{"formula": "rhombohedral ordered ScSb0.5As0.5", "sg": "R-3m", "xc": "DFT-LDA", "volume [Å³/atom]": 21.3}
{"formula": "tetragonal Cu1 Ta2", "sg": "I4/mmm", "xc": "AM05", "volume [Å³/atom]": 15.6}